Calculated properties

We ran r2SCAN+rVV10 on Al substituting for Ga in MnRh2Ga in P4/mmm (1 in 8) (remark: doubtful: it includes the strain energy of another functional's geometry) and found that its substitution energy is -0.66 eV.
We ran r2SCAN+D3(BJ) on a neutral Te-on-Mo antisite (next to 2 S, 3 Se and 1 Te) in Mo4S2Se5Te in Pm (24-atom cell, from the pure elements) and found that its formation energy is 5.55 eV.
We ran r2SCAN on a Mg-for-Sc substitution (Mg_Sc) (site 1 of 3) in Sc6GaN7 in I4/mmm (3.33% Mg) and found that its lattice constant a is 3.164 Å, its lattice constant c is 31.12 Å, its mean distance from the doped site to its 6 nearest neighbours is 2.244 Å and its change in volume per atom is -0.180 %.
When Pt substituting for Ni in TiNi2Cu in P4/mmm (25% Pt) is calculated with rev-vdW-DF2, the density of states within about 0.4 eV of the Fermi level is 0.502 states/eV per atom.
When Pd7InSb2 in I4/mmm is calculated with optB88-vdW (remark: doubtful: it includes the strain energy of another functional's geometry), the formation energy is -0.26 eV/atom.
We ran PBEsol on the (1 1 0) facet of Ir3Rh5 in P4/mmm (5.7 Å film) and found that its work function is 5.23 eV.
We ran PBEsol on Ca4Bi4O8IBr3 in Cm and found that its formation energy is -2.02 eV/atom.
We ran r2SCAN on an Au-for-Pt substitution (Au_Pt) in TiCo2Pt in P4/mmm (12.5% Au) and found that its lattice constant a is 3.709 Å, its lattice constant c is 3.760 Å and its mean distance from the doped site to its 12 nearest neighbours is 2.653 Å.
When the (11-20) facet of SrNiCu2 in R-3m (8.2 Å film) is calculated with TM (remark: doubtful: it includes the strain energy of another functional's geometry), the surface energy is 1.38 J/m2.
We ran r2SCAN+D3(BJ) on a Cl-for-S substitution (Cl_S) (site 1 of 3) in HfSnS3Te in P3m1 (1 in 12) and found that its density of states within about 0.4 eV of the Fermi level is 0.384 states/eV per atom.
When Al substituting for Cu in delafossite ScCuO2 in R-3m (1 in 7) is calculated with PBEsol, the calculated gap between filled and empty levels is 0.777 eV.
When a (110) slab of cadmium oxide (about 11 Å thick, with Hg for the outermost Cd) is calculated with PBEsol, the work function is 5.27 eV.
We ran optB88-vdW on the (1 1 0) facet of Sc4RhGa3 in P4/mmm (11.6 Å film) (remark: doubtful) and found that its density of states within about 0.2 eV of the Fermi level is 0.710 states/eV per atom.
We ran r2SCAN on a neutral Si interstitial in Ge2Si3 in I-4m2 (30-atom cell) and found that its largest shift of a host atom is 1.407 Å.
We ran HSE06 on the (11-20) surface of RuIr in P-6m2 (6.8 Å film) and found that its work function is 4.63 eV.
We ran r2SCAN+rVV10 on Cr substituting for Mo (8-fold site) in Ti2Mo3 in R-3m (1 in 21) and found that its density of states within about 0.4 eV of the Fermi level is 0.982 states/eV per atom.